DFT results

r²SCAN+rVV10 predicts that the reaction HfCpCl3 → Hf(C5H5)Cl2* + Cl* (HfCpCl3 = trichloro(cyclopentadienyl)hafnium) at a full inhibitor layer of butanethiol (bound by BuSH → C4H9* + S* + ½ H2; 2.7 per nm²), less one molecule per cell, on bare W(110) (1.48 nm² cell) (remark: not checked against measurements) has an E_TS − E(separated reactants) of -1.49 eV, a transition-state energy relative to the adsorbed state of 0.36 eV and a ΔE_rxn (separated reactants → adsorbed products) of -1.91 eV.
r²SCAN+rVV10 predicts that the reaction Si-O + H2O → Si-OH + H-O of one molecule with one Si-O bond in amorphous-phase La₂Si₂O₇ (one typical bond, r(Si–O) = 1.64 Å, CN(attacked Si) = 4 O, CN(leaving O) = 1 Si + 2 La, θ at O = 95°, 118° relative to the bond) (remark: barely checked against measurements; a learned potential made the glass; other bonds change too; probably about 0.2 eV too low, to judge by coupled cluster on molecules; the search is unsure in glasses with a metal; the highest of 3 saddles; a higher saddle may lie on the way) has an energy of the transition state with respect to the separated reactants (free molecule and glass) of 1.13 eV.
optB88-vdW//r²SCAN+rVV10 predicts that the reaction O-H* + Ru(EtCp)2 → O-Ru(EtCp)* + EtCpH (Ru(EtCp)2 = bis(ethylcyclopentadienyl)ruthenium) at a full inhibitor layer of bis(dimethylamino)dimethylsilane (bound by SiMe2(NMe2)2 + H* → SiC4H12N* + C2H7N; 0.7 per nm²) on methylated amorphous SiO2 (a model of SiOCH), with 2.8 Si-CH3 and 1.4 OH per nm² (1.45 nm² cell) (remark: not checked against measurements; an unconfirmed saddle; one patch of a glass that a learned potential made; the slab may have a lower form) has an E_TS − E(separated reactants) of 1.25 eV, a transition-state energy relative to the adsorbed state of 2.28 eV and a transition-state energy difference between the inhibited and uninhibited surfaces (inhibited − uninhibited, each at its best site) of 0.44 eV.
optB88-vdW//r²SCAN+rVV10 predicts that the reaction Mo(cht)(CO)3 → Mo(cht)(CO)2* + CO* (Mo(cht)(CO)3 = tricarbonyl(cycloheptatriene)molybdenum) at a full inhibitor layer of butanethiol (bound by BuSH → C4H9S* + ½ H2; 5.9 per nm²) on Mo (110), bare (simulation cell cross-section 1.54 nm²) (remark: not checked against measurements; the inhibitors move aside, over an unknown barrier; the top may be a constrained point on the way into the layer) has an E_TS − E(separated reactants) of 5.81 eV and a transition-state energy difference between the inhibited and uninhibited surfaces (inhibited − uninhibited, each at its best site) of 10.46 eV.
rev-vdW-DF2//r²SCAN+rVV10 predicts that the reaction O-H* + MoO2Cl2 → O-MoO2Cl* + HCl at a full inhibitor layer of acetylacetone (enol) (bound by Hacac + OH* → C5H7O2* + H2O; 2.0 per nm²), less one molecule per cell, on OH-terminated amorphous TiO₂ (4.1 OH nm⁻²) (simulation cell cross-section 1.46 nm²) (remark: not checked against measurements; from a constrained structure, not a true saddle; one patch of a glass that a learned potential made) has an E_TS − E(separated reactants) of -0.24 eV, a transition-state energy relative to the adsorbed state of 0.65 eV and a transition-state energy difference between the inhibited and uninhibited surfaces (inhibited − uninhibited, each at its best site) of 0.38 eV.
r²SCAN+rVV10 gives the reaction Ru(tmm)(CO)3 → Ru(tmm)(CO)2* + CO (Ru(tmm)(CO)3 = tricarbonyl(trimethylenemethane)ruthenium) at a full inhibitor layer of trimethoxy(propyl)silane (bound by Si(nPr)(OMe)3 + H* → SiC5H13O2* + CH4O; 2.3 per nm²), less one molecule per cell, on hydroxylated monoclinic ZrO₂(-111) with 4.5 bridging OH nm⁻² (simulation cell cross-section 1.33 nm²) (remark: not checked against measurements) an E_TS − E(separated reactants) of 0.83 eV, a transition-state energy relative to the adsorbed state of 1.93 eV, a transition-state energy difference between the inhibited and uninhibited surfaces (inhibited − uninhibited, each at its best site) of 0.13 eV, a ΔE_rxn (separated reactants → adsorbed products) of 0.74 eV and an overall reaction energy, separated reactants to separated products of 0.75 eV.
r²SCAN on r²SCAN+rVV10 geometries gives the reaction Si-C + H2 → Si-H + H-C of one molecule with one Si-C bond in organosilicate glass (SiCOH) with 25% of the bridging O atoms replaced by CH₂ (Si₃₂C₁₆O₄₈H₃₂ supercell) (min. found across such bonds) (remark: barely checked against measurements; the glass is a bond-switching model; probably about 0.2 eV too low, to judge by coupled cluster on molecules) an energy of the transition state with respect to the separated reactants (free molecule and glass) of 2.67 eV.
optB88-vdW//r²SCAN+rVV10 gives the reaction Ru(dmbd)(CO)3 → Ru(CO)3* + dmbd* (Ru(dmbd)(CO)3 = tricarbonyl(2,3-dimethylbutadiene)ruthenium) at a full inhibitor layer of butanethiol (bound by BuSH → C4H9S* + ½ H2; 5.6 per nm²) on clean TiN(100) surface (simulation cell cross-section 1.78 nm²) (remark: not checked against measurements; from a constrained structure, not a true saddle; the inhibitors move aside, over an unknown barrier; the reference layer relaxed to a lower form) an E_TS − E(separated reactants) of 5.90 eV and a transition-state energy difference between the inhibited and uninhibited surfaces (inhibited − uninhibited, each at its best site) of 6.82 eV.